Ni3Pb2S2 in R-3m, Sn substituting for Pb (site 2 of 2), under -1.5% of biaxial strain in the (0001) plane, 1 in 8 by PBEsol (remark: doubtful) -> net spin magnetization integrated over the cell 0.415 μB, max. atomic spin moment m$_s$ 0.033 μB
beta-germanium nitride, neutral native N interstitial ($\mathrm{N_{i}}$), 42-atom supercell by PBEsol -> net spin magnetization integrated over the cell 1 μB, max. atomic spin moment m$_s$ 0.379 μB
Ge$_5$Si$_9$ in P1, neutral missing Ge atom ($\mathrm{V_{Ge}}$) (site 1 of 5), 28-atom supercell by mBJ (remark: doubtful: the moment doesn't fit the electron count, so bands are partly filled on this k-mesh) -> net spin magnetization integrated over the cell 0.667 μB, max. atomic spin moment m$_s$ 0.139 μB
Mo2Se3Te in P3m1, Sb substituting for Te, 1 in 4 by PBE+D3(BJ) (remark: doubtful) -> net spin magnetization integrated over the cell 0.146 μB, max. atomic spin moment m$_s$ 0.020 μB
TiS2, neutral Ti vacancy in a sheet, 48-atom cell by HSE06 (remark: doubtful: a hybrid seldom loses a moment, so this one has probably kept a false state from its start) -> net spin magnetization integrated over the cell 0.000 μB, max. atomic spin moment m$_s$ 0.000 μB
SrMnO$_3$ (strontium manganite) in I4/mcm, neutral missing O atom ($\mathrm{V_{O}}$) (site 1 of 2), 40-atom supercell by PBEsol (remark: doubtful: the moment doesn't fit the electron count, so bands are partly filled on this k-mesh) -> net spin magnetization integrated over the cell 0.741 μB, max. atomic spin moment m$_s$ 3.053 μB
ordered Ge$_{0.25}$Si$_{0.75}$ in R3, neutral missing Si atom ($\mathrm{V_{Si}}$) (site 3 of 5), 24-atom supercell by PBEsol (remark: doubtful: the moment doesn't fit the electron count, so bands are partly filled on this k-mesh) -> net spin magnetization integrated over the cell 0.689 μB, max. atomic spin moment m$_s$ 0.112 μB
ZnO (zinc oxide), N incorporated on the O sublattice ($\mathrm{N_{O}}$), site fraction 1/18 by PBEsol -> net spin magnetization integrated over the cell 0.908 μB, max. atomic spin moment m$_s$ 0.254 μB
ordered In$_{0.5}$Al$_{0.5}$As in R3m, neutral Al-on-As antisite ($\mathrm{Al_{As}}$) (next to 1 Al and 3 In), 32-atom supercell by PBE+D3 -> net spin magnetization integrated over the cell 0.004 μB, max. atomic spin moment m$_s$ 0.001 μB
Sn$_3$PtS$_8$ in P$\bar{1}$, Sb incorporated on the S sublattice ($\mathrm{Sb_{S}}$) (site 1 of 4), site fraction 1/16 by PBE+D3(BJ) (remark: doubtful: the moment doesn't fit the electron count, so bands are partly filled on this k-mesh) -> net spin magnetization integrated over the cell 0.778 μB, max. atomic spin moment m$_s$ 0.151 μB
In$_2$AlAs$_3$ in Cm, neutral missing In atom ($\mathrm{V_{In}}$), 30-atom supercell by PBE (remark: doubtful: the moment doesn't fit the electron count, so bands are partly filled on this k-mesh) -> net spin magnetization integrated over the cell 1.173 μB, max. atomic spin moment m$_s$ 0.159 μB
LaYAl$_2$O$_6$ in R32, Si incorporated on the Al sublattice ($\mathrm{Si_{Al}}$), site fraction 1/8 by PBEsol (remark: doubtful) -> net spin magnetization integrated over the cell 0.394 μB, max. atomic spin moment m$_s$ 0.040 μB